DFT results

Calculations on the reaction hfac* + NH3* → Hhfac* + NH2* on Ir(211) (Hhfac: hexafluoroacetylacetone (enol), hfac: hexafluoroacetylacetonate) with r²SCAN+rVV10//rev-vdW-DF2 (remark: not checked against measurements) yield a reaction energy (each species adsorbed separately) of -0.30 eV.
Calculations on the etch step (*O)2(*SiH)SiH + F2(g) → (*O)2SiHF + *SiHF (F2 breaking the Si-Si dimer bond; O inserted in two of its back bonds) on H-terminated Si(100)-(2×1), one H per dimer atom (1.18 nm^2 surface supercell) with RPBE//r²SCAN+rVV10 (remark: not checked against measurements) yield a reaction energy (from the separated reactants to the product) of -7.76 eV and a reaction energy (from the separated reactants to the product, at the best site found) of -7.82 eV.
Calculations on the reaction aniline → NHPh* + H* (by N-H scission, opening one of the surface's Si-N bonds) on amorphous Si2N2O surface terminated with 1.7 NH2, 3.4 OH and 3.4 NH groups per nm² (simulation cell cross-section 1.18 nm²) with ωB97M-V//r²SCAN+rVV10 (remark: not checked against measurements; its edge-sharing tetrahedra may be unusually reactive; one patch of a glass that a learned potential made; the slab has a lower form) yield a reaction energy (from the separated reactants to the adsorbed products) of -0.87 eV.
With optB88-vdW//rev-vdW-DF2, we obtain for O–P bond cleavage in adsorbed PO on Rh(211), leaving O* and P* (remark: not checked against measurements) a reaction energy (each species adsorbed separately) of -0.11 eV.
With RPBE//r²SCAN+rVV10, we obtain for the etch step *Cu + *F → CuF(g) (the Cu is an adatom, and takes F from the terrace) on Cu(100) with 1.0×10¹⁴ F/cm² on its terrace (1.01 nm^2 surface supercell) (remark: not checked against measurements) a reaction energy (to the separated products) of 2.03 eV, a reaction energy (to the adsorbed products, before desorption) of 0.02 eV and a desorption energy of the gaseous product of 2.01 eV.
With r²SCAN+rVV10, we obtain for the reaction N-H* + SiMe2(NMe2)2 → N-SiMe2(NMe2)* + HNMe2 (SiMe2(NMe2)2 = bis(dimethylamino)dimethylsilane) on AlN(0001) with θ(NH2) = 0.75 and θ(NH3) = 0.25 per top-layer Al atom (simulation cell cross-section 1.00 nm²) (remark: not checked against measurements; includes a surface proton's move; the polar slab has an unscreened field) a reaction energy (from the separated reactants to the adsorbed products) of 0.35 eV, a reaction energy (from the separated reactants to the separated products) of 0.86 eV and a desorption energy of the gaseous product of 0.51 eV.
Calculations on the reaction O-H* + Ru(C6H6)(chd) → O-Ru(chd)(C6H6·H)* (Ru(C6H6)(chd) = (benzene)(1,3-cyclohexadiene)ruthenium) on amorphous Ta2O5 with 4.7×10¹⁴ OH/cm² (simulation cell cross-section 1.27 nm²) with r²SCAN+rVV10 (remark: not checked against measurements; one patch of a glass that a learned potential made; the slab has a lower form) yield a reaction energy (from the separated reactants to the adsorbed products, with the surface annealed) of -0.58 eV.
Calculations on the reaction SiC* → C* + Si* on Co/Si-terminated CoSi(100) with RPBE//rev-vdW-DF2 (remark: not checked against measurements; the surface itself rearranges) yield a reaction energy (each species adsorbed separately) of 0.70 eV.
With rev-vdW-DF2, we obtain for the bond scission of adsorbed HCOOH that gives CHOH* and O* on nickel (111) (remark: not checked against measurements) a reaction energy (each species adsorbed separately) of 0.06 eV.
Calculations on CH3CH2CH* dissociation to CH3CH2C* and H* on NiSi(010) with mixed Ni/Si termination (indexed with b < a < c) with rev-vdW-DF2 (remark: not checked against measurements) yield a reaction energy (each species adsorbed separately) of 0.23 eV.
With rev-vdW-DF2, we obtain for the reaction NH3* + Cl* → NH2* + HCl* on Si-terminated CoSi2(111) (remark: not checked against measurements) a reaction energy (each species adsorbed separately) of 0.73 eV.
Calculations on the formation of adsorbed 1,3-cyclohexadiene and O* from cyclo[CH(O)CH2CH2CHCHCH]* on Ru(10-11) (chd: 1,3-cyclohexadiene) with rev-vdW-DF2 (remark: not checked against measurements) yield a reaction energy (each species adsorbed separately) of -0.98 eV.